r²SCAN predicts that cristobalite-type BPO4 (space group I-4) has a net magnetic moment μ of 0.00 μB/atom. r²SCAN gives the (001) surface of KSr5Ni8Zn4Ge7As5 (space group P4mm) (slab: large) a r²SCAN adsorption energy of H of -0.30 eV, a CO adsorption energy (r2SCAN) of -0.36 eV and a r2SCAN adsorption energy of H relative to that of CO of 0.06 eV. the study of a defect in HSE06 (on r2SCAN's structures) predicts that F on O's site in NaAlThO4 (space group Pnma) has a dopant donor level below the CBM (HSE06) of 0.57 eV, a HSE06 acceptor ionisation energy of the defect, measured from the top of the valence band of 4.67 eV and a HSE06 trap depth of the deepest defect level, relative to the nearest band edge of 0.57 eV. TASK gives Li3Ta8Ir8Ga3Sn5 (space group R3m) a calculated Eg,dir^TASK − Eg,fund^TASK of 0.00 eV. r²SCAN gives Ta4Ba3O12 (space group I4/mmm, no. 139) a K0 of 205 GPa. RPBE gives the (2-1-16) facet of RhY9Te8 (space group R-3, no. 148) a DFT-RPBE adsorption energy E_ads of H of -0.72 eV. r²SCAN predicts that SnWO4 (tin tungstate) (space group P21/c, no. 14) has a mass per unit volume of 6.94 g cm⁻³ and a crystal binding energy relative to isolated atoms of 5.76 eV per atom. derived from HSE06, and from the study of self-trapping (r2SCAN, with the carrier's self-interaction removed), with any spin-orbit correction predicts that Hf2GeO6 (space group C2/c, no. 15) has a calculated band gap (including any spin-orbit correction) minus the self-trapped electron level depth of 3.55 eV. r²SCAN gives ZnCdHg2S4 (space group P-4, no. 81) a G-modulus of 19 GPa and a Young modulus of 52 GPa. r²SCAN predicts that L11 CuNi has a mass per unit volume of 9.33 g cm⁻³, an energy relative to competing phases of 39 meV per atom, a crystal binding energy relative to isolated atoms of 4.23 eV per atom and a total density of states (TDOS) at EF of 0.58 per eV per atom. RPBE gives the (001) facet of Ir13Co5Mn2 (space group Cm, no. 8) a DFT-RPBE adsorption energy E_ads of O of 0.70 eV, a DFT-RPBE adsorption energy E_ads of N of -0.13 eV and a ΔE_N* − ΔE_O* (RPBE) of -0.83 eV. r²SCAN gives TcTi11Pb12O35F (space group P4mm, no. 99) a net magnetic moment μ of 0.00 μB/atom. r²SCAN predicts that PbAsO2Cl (space group P212121) has a K0 of 24 GPa. r²SCAN predicts that NiPd3Cu2In2 (space group Fmmm) has an E_form of -0.31 eV per atom. r²SCAN predicts that BeAlGeN3 (space group Cmc21) has a mass per unit volume of 4.32 g cm⁻³, an energy relative to competing phases of 41 meV per atom and a crystal binding energy relative to isolated atoms of 5.29 eV per atom. r²SCAN gives Sc4CsS6 (space group P21/m, no. 11) a volume of 25.0 Å^3/atom.